Simulation summary

At the r²SCAN level, BaRh<sub>2</sub>B<sub>2</sub> in No. 139 shows a mean interband ε2 from 800 to 2500 nm of 13.
At the r²SCAN level, Ra<sub>2</sub>Eu(BO<sub>3</sub>)<sub>2</sub> in No. 12 shows a magnetisation of 0.48 T and a spin polarisation at Fermi level of 93 %.
According to r2SCAN+U, Co<sub>2</sub>Ti<sub>3</sub>W(PO<sub>4</sub>)<sub>6</sub> in No. 146 has an electrons per atom (filled shells, Co 3d) of 7.2, a band centre from the valence band top (filled shells, Co 3d) of -4.52 eV, an electrons per atom (filled shells, Ti 3d) of 1.9, a band centre from the valence band top (filled shells, Ti 3d) of -5.61 eV, an electrons per atom (filled shells, W 5d) of 3.9 and a band centre from the valence band top (filled shells, W 5d) of -3.11 eV.
According to r²SCAN, CaGd<sub>2</sub>Cu<sub>2</sub>Al<sub>7</sub> in No. 166 has a states at the Fermi level of 0.34 per eV per atom.
At the r2SCAN+rVV10 level, BaSnCl<sub>6</sub> in No. 9 shows an electrons per atom (filled shells, Ba 5p) of 6.0, a band centre from the valence band top (filled shells, Ba 5p) of -10.95 eV, an electrons per atom (filled shells, Sn 5s) of 1.0, a band centre from the valence band top (filled shells, Sn 5s) of -7.76 eV, an electrons per atom (filled shells, Sn 5p) of 1.8 and an electrons per atom (filled shells, Cl 3p) of 5.5.
According to r²SCAN, Ca<sub>6</sub>Co(CN<sub>2</sub>)<sub>2</sub>N<sub>3</sub> in No. 18 has a computed band gap of 1.18 eV.
At the r2SCAN+rVV10 level, RbAg<sub>2</sub>U<sub>2</sub>S<sub>6</sub> in No. 2 shows a computed least direct gap of 0.11 eV and a computed band gap with spin-orbit coupling of 0.05 eV.
According to r²SCAN, YMgZn2 in P63/mmc has a bulk modulus of 65 GPa.